Computed values

## CdGePSb [I2₁2₁2₁]
HSE06 hybrid DFT results
formation energy from the elements: -0.04 eV/atom

## La₂P [I4₁/amd]
optB88-vdW results
remark: doubtful: it includes the strain energy of another functional's geometry
formation energy from the elements: -0.97 eV/atom